Computed values

compound	space group	method	remark	energy relative to the composition-weighted average of SrCd2N2 and BaCd2N2 in their P-3m1 forms [meV per atom]
trigonal Ba2Cd6N6Sr	P-31m, trigonal	HSE06 hybrid DFT	doubtful: it includes the strain energy of another functional's geometry	7.496